First-principles data

compound	space group	system	method	result
W3MoS4Se4	Pmm2	Te(Se) center (site 1 of 2), 1 in 8	rev-vdW-DF2	lattice constant a 3.246 Å; lattice constant b 12.84 Å; lattice constant c 5.623 Å; mean distance from the doped site to its 3 nearest neighbours 2.710 Å; change in volume per atom 1.670 %
SrNbO3	R-3m	-	DFT-PBEsol	lattice constant a 5.682 Å; lattice constant c 6.962 Å; density 5.848 g/cm³; mean distance to the nearest neighbour 2.176 Å; mean distance from Sr to its 12 nearest neighbours 2.841 Å